DFT results

| Crystal | Space group | observed | Functional | Remark | Formation energy per atom [eV/atom] |
|---|---|---|---|---|---|
| LaScAl2O6 | R32 | - | SevenNet-0 (machine-learned potential) | - | -3.23 |
| Li$_{2}$MnTi$_{3}$O$_{8}$ | #166 | - | PBE+U | - | -3.06 |
| Li$_{2}$TaVO$_{6}$ | #148 | - | DFT (LDA) | doubtful: it includes the strain energy of another functional's geometry | -2.79 |
| Ti$_{2}$HfCN$_{2}$ | #164 | - | MS2 | doubtful: it includes the strain energy of another functional's geometry | -1.52 |
| Mg$_{2}$Ni | #140 | Mg2Ni (hexagonal, P6222): formation enthalpy = -12.4 kcal/mol (298 K) | TPSS | doubtful: it includes the strain energy of another functional's geometry | -0.11 |
| Ni3Sn2Sb2 | C2/m | - | optB88-vdW | - | -0.08 |
| Pd$_{5}$PbSn | #160 | - | DFT-PBEsol | doubtful: it includes the strain energy of another functional's geometry | -0.26 |
| TiNbSi$_{2}$ | #166 | - | DFT-PBEsol | - | -0.39 |
| ordered RuSi$_{0.25}$Ge$_{0.75}$ | #146 | - | PET-OMat-S (machine-learned potential) | - | -0.33 |
| CuAu-I ordered In$_{0.5}$Ga$_{0.5}$As | - | - | PBEsol+SOC | - | -0.24 |
| HfSi5C5Sn | P3m1 | - | rSCAN | doubtful: it includes the strain energy of another functional's geometry | 0.10 |
| Au3Ag3Sn2 | Pmm2 | - | PET-OMAD-S (machine-learned potential) | - | 0.05 |